At the PBEsol level, SnSi₁₁ (space group P4̄m2) (+3% biaxial strain in the (001) plane) shows a perpendicular strain ε⊥ along the (001) normal of -2.636 %.
At the PBE level, Ta₄C₅ (space group I4/m) (-1% biaxial strain in the (001) plane) shows a perpendicular strain ε⊥ along the (001) normal of 0.414 %.